At the r²SCAN level, Na1 Se2 V1 (No. 166) shows a ħω_p of 0.77 eV, an rms Fermi velocity ⟨v_F²⟩^(1/2) of 1.94 ×10⁵ m/s, a ρλ of 184 ×10⁻¹⁶ Ω m², a plasma frequency along the direction where it is lowest of 0.37 eV, a maximum plasma frequency of 0.91 eV and a resistivity × MFP along the best axis of 142 ×10⁻¹⁶ Ω m².

At the r²SCAN+rVV10 level, La2 Mg1 N1 (No. 74) shows a ħω_p of 2.64 eV, an rms Fermi velocity ⟨v_F²⟩^(1/2) of 2.97 ×10⁵ m/s, a ρλ of 23.4 ×10⁻¹⁶ Ω m², a plasma frequency along the direction where it is lowest of 2.24 eV, a maximum plasma frequency of 3.06 eV and a resistivity × MFP along the best axis of 18.3 ×10⁻¹⁶ Ω m².

At the r²SCAN level, Sc2RhGeSi (C2/m) shows a ħω_p of 2.56 eV, an rms Fermi velocity ⟨v_F²⟩^(1/2) of 3.00 ×10⁵ m/s, a ρλ of 23.9 ×10⁻¹⁶ Ω m², a plasma frequency along the direction where it is lowest of 2.13 eV, a maximum plasma frequency of 2.78 eV and a resistivity × MFP along the best axis of 20.3 ×10⁻¹⁶ Ω m².

According to r²SCAN, Al2 Sr3 Zn4 (No. 12) has a ħω_p of 3.29 eV, an rms Fermi velocity ⟨v_F²⟩^(1/2) of 4.48 ×10⁵ m/s, a ρλ of 22.1 ×10⁻¹⁶ Ω m², a plasma frequency along the direction where it is lowest of 2.52 eV, a maximum plasma frequency of 4.14 eV and a resistivity × MFP along the best axis of 15.1 ×10⁻¹⁶ Ω m².